Calculated properties

formula; system; method; remark; result
SiON wet-etch step in which H₂PO₄⁻ cleaves the Si-N bond of the model cluster Si(OSiH₃)₂(NH₂)-NHSiH₃ in water; 3 additional explicit H₂O, etchant at 1 mol L⁻¹, alternative pathway (associative) rather than the lowest found; PBE0-D3(BJ)/SMD//B3LYP-D4; "this method missed its lab check; ωB97M-V's Si-N barriers are far below those from measured etch rates"; ΔG‡ at 25 °C (maximum rise in G from the reactants or any prior minimum) 43.9 kJ/mol
Si–O bond cleavage in the silicon oxynitride cluster model Si(NH₂)(OH)₂-OSiH₃ by H₃PO₄ together with H₃O⁺ in aqueous solution; 3 more waters included explicitly, 1 mol dm⁻³ etchant with its components already associated, proceeds associatively; LC-ωPBE-D3(BJ)/SMD//B3LYP-D4; "this method missed its lab check; B3LYP-D4 and ωB97M-V disagree, so the saddle may be misplaced"; "ΔG‡ at 25 °C (maximum rise in G from the reactants or any prior minimum) 44.7 kJ/mol; log10 of the per-bond transition state theory rate in s⁻¹ at 25 °C with 1 M preformed etchant complex 5.0"
aqueous cleavage of the Si-O bond of Si(CH=CH2)(CH3)2-OSiH3 (a cluster model of a silylated oxide or low-k film) by water (helped by H3PO4); 3 additional explicit water molecules, 1 M etchant, direct pathway without an adduct, not the lowest path found; ωB97M-V/SMD//B3LYP-D4; this method missed its lab check; ΔG‡ at 25 °C (maximum rise in G from the reactants or any prior minimum) 103.7 kJ/mol
oxidation of the Si-Si linkage in Si(SiH₃)F₂-SiH₃ (a molecular model of silicon) in aqueous media with H₂O₂ as the oxidant; concerted (one-step) oxidation with 1 M etchant and no further explicit water molecules; PBE0-D3(BJ)/SMD//B3LYP-D4; "this method missed its lab check; a closed shell was kept, though an open one is lower"; "ΔG‡ at 25 °C (maximum rise in G from the reactants or any prior minimum) 112.4 kJ/mol; base-10 logarithm of the per-bond Eyring rate in s⁻¹ at 25 °C and an etchant concentration of 1 mol L⁻¹ -6.9"
cleavage of the Si-N bond in Si(NH₂)₂(OH)-NHSiH₃ (a Si3N4 model cluster) by aqueous F⁻; no explicit water beyond the model, etchant concentration 1 mol·L⁻¹, associative mechanism; DLPNO-CCSD(T)/CBS//B3LYP-D4 plus ωB97M-V/SMD solvation; "this method missed its lab check; with so few waters the barrier may be far off; ωB97M-V's Si-N barriers are far below those from measured etch rates"; "ΔG‡ at 25 °C (maximum rise in G from the reactants or any prior minimum) 71.7 kJ/mol; base-10 logarithm of the per-bond Eyring rate in s⁻¹ at 25 °C and an etchant concentration of 1 mol L⁻¹ 0.2"
aqueous-phase rupture of the Si–O linkage by H2O, facilitated by H₃PO₄, in tin silicate modeled as the cluster Si(OH)₃-OSn(OH)₃; 3 additional explicit H₂O, etchant at 1 mol L⁻¹, alternative pathway (associative) rather than the lowest found; r2SCAN-D4/SMD//B3LYP-D4; "this method missed its lab check; the metal has fewer neighbors than in many solids, so may react far more easily than its film; the metal may hold too few waters; forms with a further bridge, which can be much lower, were left out"; ΔG‡ at 25 °C (maximum rise in G from the reactants or any prior minimum) 63.8 kJ/mol
aqueous cleavage of the Si-N bond of Si(SiH3)2(NH2)-NHSiH3 (a cluster model of silicon-rich nitride) by HF with H3O⁺; 3 more waters included explicitly, 1 mol dm⁻³ etchant with its components already associated, proceeds associatively; LC-ωPBE-D3(BJ)/SMD//B3LYP-D4; "this method missed its lab check; probably overstates the barrier, as another protonated group would leave first; rough, as its top isn't a saddle; ωB97M-V's Si-N barriers are far below those from measured etch rates"; "ΔG‡ at 25 °C (maximum rise in G from the reactants or any prior minimum) 26.0 kJ/mol; log10 of the per-bond transition state theory rate in s⁻¹ at 25 °C with 1 M preformed etchant complex 8.2"
the aqueous cleavage of the Ge-O bond of GeH(SiH3)2-OH (a cluster model of SiGe) by H2O2 (keeping its O-O bond); 3 further explicit waters, etchant at 1 mol/L, direct path with no adduct; LC-ωPBE-D3(BJ)/SMD//B3LYP-D4; this method missed its lab check; "ΔG‡ at 25 °C (maximum rise in G from the reactants or any prior minimum) 86.8 kJ/mol; base-10 logarithm of the per-bond Eyring rate in s⁻¹ at 25 °C and an etchant concentration of 1 mol L⁻¹ -2.4"